r2SCAN predicts that trigonal AlZnScGe2 [P3m1] has a product of resistivity and electron mean free path along the least favourable axis of 65.9 ×10⁻¹⁶ Ω m².
r2SCAN predicts that monoclinic YCeLa2N4 [P2/m] has a product of resistivity and electron mean free path along the least favourable axis of 25.5 ×10⁻¹⁶ Ω m².
r2SCAN predicts that tetragonal Pd12FeMn3 [P4/mmm] has a product of resistivity and electron mean free path along the least favourable axis of 10.3 ×10⁻¹⁶ Ω m² and a spin polarisation of the current of 41 %.
r2SCAN predicts that monoclinic Ga4CoFeSc2 [Pm] has a product of resistivity and electron mean free path along the least favourable axis of 79.0 ×10⁻¹⁶ Ω m².
r2SCAN+rVV10 predicts that monoclinic NiNb2Te2Se4 [C2/m] has a product of resistivity and electron mean free path along the least favourable axis of 366 ×10⁻¹⁶ Ω m².
r2SCAN predicts that monoclinic CrNdOSe2 [C2/m] has a product of resistivity and electron mean free path along the least favourable axis of 350 ×10⁻¹⁶ Ω m².
r2SCAN gives Ni2Ge [Pnma] a product of resistivity and electron mean free path along the least favourable axis of 13.9 ×10⁻¹⁶ Ω m².
r2SCAN predicts that La2Cu3AgGa4 [P-4m2] has a product of resistivity and electron mean free path along the least favourable axis of 16.2 ×10⁻¹⁶ Ω m².
r2SCAN predicts that tetragonal RhMnCaSi2 [I-4m2] has a product of resistivity and electron mean free path along the least favourable axis of 22.0 ×10⁻¹⁶ Ω m² and a spin polarisation of the current of 36 %.
r2SCAN gives triclinic Nb5Ta2Ti2 [P-1] a product of resistivity and electron mean free path along the least favourable axis of 9.36 ×10⁻¹⁶ Ω m².
r2SCAN predicts that monoclinic ZnMgCa [P2_1/c] has a product of resistivity and electron mean free path along the least favourable axis of 24.4 ×10⁻¹⁶ Ω m².
r2SCAN gives monoclinic CrZr5 [C2/m] a product of resistivity and electron mean free path along the least favourable axis of 23.0 ×10⁻¹⁶ Ω m².